Simulation summary

Formula & Space group & System & Theory & Remark & Result \\
\hline
h-boron nitride & P63/mmc & Al replacing B (Al_B), at the measured lattice, charge -1, spin 1/2, about Cs symmetry, nucleus: N with 2 B at 1.41 Å and 1 Al at 1.78 Å, 3.63 Å from the atom with the most spin, mean of 2 alike & HSE06 & this charge is never the stable one & isotropic ¹⁴N hyperfine coupling a 3.54 MHz; axial ¹⁴N hyperfine coupling b (A∥ = a + 2b) 0.52 MHz; quadrupole coupling eQVzz/h of ¹⁴N -1.97 MHz; field-gradient asymmetry η 0.13; net spin on the atom (in its Voronoi cell) 0.008 electrons; net s spin on the atom (in its PAW sphere) 0.001 electrons \\
wurtzite aluminum nitride & P63mc & complex of a vacant Al site and Ge replacing Al (Va_Al–Ge_Al), charge -1, spin 1/2, about Cs symmetry, nucleus: N with 4 Al at 1.88 to 1.93 Å, 2.86 Å from the atom with the most spin, mean of 2 alike & PBEsol on HSE06 geometries & - & isotropic ¹⁴N hyperfine coupling a 3.01 MHz; axial ¹⁴N hyperfine coupling b (A∥ = a + 2b) 2.02 MHz; quadrupole coupling eQVzz/h of ¹⁴N 0.12 MHz; net spin on the atom (in its Voronoi cell) 0.037 electrons \\
wurtzite GaN & P63mc & Sc on Ga's site next to a vacancy of Ga, charge 0, spin 3/2, about Cs symmetry, nucleus: N with 3 Ga at 1.94 to 1.95 Å, 3.61 Å from the atom with the most spin & DD-PBE0 on HSE06 geometries & - & isotropic ¹⁴N hyperfine coupling a 10.9 MHz; axial ¹⁴N hyperfine coupling b (A∥ = a + 2b) 12.0 MHz; quadrupole coupling eQVzz/h of ¹⁴N 3.72 MHz; net spin on the atom (in its Voronoi cell) 0.786 electrons \\